Calculated properties

formula	case	theory	remark	result
(101) surface of α-cristobalite SiO2 with 4.9 Q³ silanols/nm²	band of the bend of OH bonded to Zr (mixed with the torsion of OH bonded to Si; one mode per cell) at the reacting site after the step Zr-O-H* + HfCl4 → Zr-O-HfCl3* + HCl (earlier: ZrCl4 binds at O-H and loses Cl as HCl, then H2O replaces the grafted group's Cl with OH, releasing HCl (three times)), 1.6 nm² per periodic cell	GGA-PBEsol	such values missed their lab check in r2SCAN+rVV10; the product may have lower forms	harmonic wavenumber 484 cm⁻¹
hydroxylated monoclinic HfO2(-111), with 2.3 terminal OH and 2.3 bridging OH per nm²	band of the Mo-O stretch of O bonded to Mo (one mode per cell) at the reacting site before the step O-MoF5* + H2O → O-MoF4(OH)* + HF (earlier: MoF6 binds at O-H and loses F as HF), 1.3 nm² cell	GGA-PBEsol	such values missed their lab check in r2SCAN+rVV10; other bonds also changed, which the equation doesn't show	harmonic wavenumber 1013 cm⁻¹
β-Si3N4(0001) with 6.0 NH2 and 6.0 NH per nm²	band of the Si-N stretch of NH2 bonded to Si (mixed with the motion of the slab's own bonds; 7 modes per cell) at the reacting site before the step N-H* + MoCl5 → N-MoCl4* + HCl, 1.5 nm² cell	GGA-PBEsol	such values missed their lab check in r2SCAN+rVV10	intensity-weighted centroid of the harmonic frequencies 822 cm⁻¹
amorphous InGaZnO4 with a surface OH density of 6.9 nm⁻²	band of the O-H stretch of hydrogen-bonded OH bonded to Ga (one mode per cell) at the reacting site after the step O-SnMe3* + H2O → O-SnMe2(OH)* + CH4 (earlier: SnMe4 binds at O-H and loses Me as CH4), 1.2 nm² per periodic cell	GGA-PBEsol	such values missed their lab check in r2SCAN+rVV10; one small patch, and a learned potential made the glass; another conformer than in r2SCAN+rVV10; the product may have lower forms	harmonic wavenumber 3174 cm⁻¹
zircon-type hafnium orthosilicate	Al_Si–Va_O, charge 0, Cs symmetry, local vibrational mode: the highest of 2, in a phonon gap	r²SCAN	its lab check passed, but had no case like this	harmonic wavenumber 835 cm⁻¹
W(110) (clean)	band of the W-O stretch of O bonded to Mo and W (mixed with the Mo-O stretch of O bonded to Mo and W; one mode per cell) at the reacting site before the step MoO2Cl* → MoO2* + Cl* (earlier: MoO2Cl2 dissociates at its bond to Cl), 1.1 nm² per periodic cell	r2SCAN+rVV10	such values missed their lab check in r2SCAN+rVV10; other bonds also changed, which the equation doesn't show	harmonic wavenumber 477 cm⁻¹
otherwise hydrogen-saturated 2×1 silicon (001) surface	band of the Si-Si stretch of SiH2 bonded to two Si (mixed with the Si-Si stretch of SiH3 bonded to Si; one mode per cell) at the reacting site after the step Si2H6(g) → Si2H5* + H* (at the two atoms of one dimer (bare Si and bare Si)), 2.4 nm² per periodic cell	GGA-PBEsol	the product may have lower forms	harmonic wavenumber 460 cm⁻¹